formula, case, theory, electron affinity (EA) [eV]
ZrCaP2, "slab model of the (11-20) surface, thickness: approx. 9 Å, indexing: ordered cell, substitution: Mg for outermost Ca", r2SCAN meta-GGA, 4.5